Fm-3m VH2(111) on P63/mmc Li3As(0001), fit 2 was studied in r2SCAN+rVV10 (remark: this method failed a lab check: work of separation), where its ideal work of separation (W_sep) equals 0.520 J/m^2.